First-principles data

SiPh(OMe)3 adsorbed on amorphous SiO2 with 2.1 OSiMe3 and 2.1 OH per nm², undissociated, 0.69 molecules/nm²; HSE06-D3//r2SCAN+rVV10 (remark: not checked against measurements; distant slab atoms move, so it may depend on the cell's size; one small patch, and a learned potential made the glass; the surface is metastable, as it has a lower form); binding energy to the surface (negative if bound) -0.97 eV
GaEt3 adsorbed on Si(100)-(2×1), with one H on each dimer atom, undissociated, 0.85 molecules/nm²; ωB97M-V//r2SCAN+rVV10 (remark: not checked against measurements); binding energy to the surface (negative if bound) -0.72 eV
TiCl4 adsorbed on chlorinated α-Al2O3(0001), with 5.1 terminal Cl and 5.1 bridging OH per nm², undissociated, 0.73 molecules/nm²; ωB97M-V//r2SCAN+rVV10 (remark: not checked against measurements); binding energy to the surface (negative if bound) -0.28 eV
N2 adsorbed on the hydroxylated (-111) surface of monoclinic HfO2 carrying 2.3 terminal OH, 2.3 bridging OH and 2.3 H2O per nm², undissociated, 0.76 molecules/nm²; RPBE-D3//r2SCAN+rVV10 (remark: not checked against measurements); binding energy to the surface (negative if bound) -0.15 eV